LaTiAlGe2 (I-4m2), (100) surface, 8.1 Å film / PBEsol / work function: 3.8 eV
Y4Al2O (I4/mmm) / MACE-MPA-0 (machine-learned potential) / shear modulus (Hill average): 29.15 GPa / Young's modulus (Hill average): 75.77 GPa / elastic constant C11: 125.3 GPa / elastic constant C12: 52.35 GPa / elastic constant C13: 36.26 GPa / elastic constant C33: 83.66 GPa